First-principles data

We ran r²SCAN's bands fitted to HSE06's (with spin-orbit coupling) on Sc3InS6 (I41/amd) (temperature: 600, bands: hse06, carriers: electrons, doping: 19) and found that its band gap used in the calculation (HSE06 with spin-orbit coupling) is 1.83 eV.

We ran r²SCAN's bands fitted to HSE06's (with spin-orbit coupling) on orthorhombic Ag1 Hg1 I1 S1 (P2$_1$2$_1$2$_1$, No. 19) and found that its band gap used in the calculation (HSE06 with spin-orbit coupling) is 2.42 eV.

We ran r²SCAN's bands fitted to HSE06's (with spin-orbit coupling) on Ag2CdSiS4 (Pc) (temperature: 600, bands: hse06, carriers: electrons, doping: 19) and found that its band gap used in the calculation (HSE06 with spin-orbit coupling) is 2.56 eV.

We ran r²SCAN's bands fitted to HSE06's (with spin-orbit coupling) on Ca3SnSe4 (P4/mmm) and found that its band gap used in the calculation (HSE06 with spin-orbit coupling) is 0.64 eV.

We ran r²SCAN's bands fitted to HSE06's (with spin-orbit coupling) on CdZn4Se4S (I-4) (temperature: 600, bands: hse06, carriers: electrons, doping: 19) and found that its band gap used in the calculation (HSE06 with spin-orbit coupling) is 2.20 eV.

When tetragonal ordered MgTe$_{0.75}$Se$_{0.25}$ (P$\bar{4}$m2, No. 115) is calculated with r²SCAN's bands fitted to HSE06's (with spin-orbit coupling), the band gap used in the calculation (HSE06 with spin-orbit coupling) is 2.79 eV.

When Bi3InS6 (R3m) is calculated with r²SCAN's bands fitted to HSE06's (with spin-orbit coupling), the band gap used in the calculation (HSE06 with spin-orbit coupling) is 0.81 eV.

When tetragonal Cu1 In1 Mg2 Se4 (I$\bar{4}$2m, No. 121) (temperature: 600, bands: hse06, carriers: electrons, doping: 19) is calculated with r²SCAN's bands fitted to HSE06's (with spin-orbit coupling), the band gap used in the calculation (HSE06 with spin-orbit coupling) is 1.84 eV.

When tetragonal Ga2 Sn1 Te1 (I$\bar{4}$2d, No. 122) is calculated with r²SCAN's bands fitted to HSE06's (with spin-orbit coupling), the band gap used in the calculation (HSE06 with spin-orbit coupling) is 0.74 eV.

When tetragonal ordered AgIn$_{0.5}$Ga$_{0.5}$Se$_2$ (I$\bar{4}$, No. 82) is calculated with r²SCAN's bands fitted to HSE06's (with spin-orbit coupling), the band gap used in the calculation (HSE06 with spin-orbit coupling) is 1.14 eV.

We ran r²SCAN's bands fitted to HSE06's (with spin-orbit coupling) on tetragonal Ag1 Be2 Ga1 Te4 (I$\bar{4}$2m, No. 121) and found that its band gap used in the calculation (HSE06 with spin-orbit coupling) is 1.40 eV.

We ran r²SCAN's bands fitted to HSE06's (with spin-orbit coupling) on sulvanite Cu3NbSe4 (P-43m) (temperature: 600, bands: hse06, carriers: holes, doping: 19) and found that its band gap used in the calculation (HSE06 with spin-orbit coupling) is 2.13 eV.

We ran r²SCAN's bands fitted to HSE06's (with spin-orbit coupling) on zinc-blende MgTe and found that its band gap used in the calculation (HSE06 with spin-orbit coupling) is 3.05 eV.

When monoclinic ordered ZnSiSb$_{0.5}$P$_{1.5}$ (C2, No. 5) is calculated with r²SCAN's bands fitted to HSE06's (with spin-orbit coupling), the band gap used in the calculation (HSE06 with spin-orbit coupling) is 1.50 eV.

We ran r²SCAN's bands fitted to HSE06's (with spin-orbit coupling) on zinc-blende ZnS (temperature: 600, bands: hse06, carriers: electrons, doping: 19) and found that its band gap used in the calculation (HSE06 with spin-orbit coupling) is 3.41 eV.

We ran r²SCAN's bands fitted to HSE06's (with spin-orbit coupling) on olivine-type Mg$_2$GeSe$_4$ and found that its band gap used in the calculation (HSE06 with spin-orbit coupling) is 2.28 eV.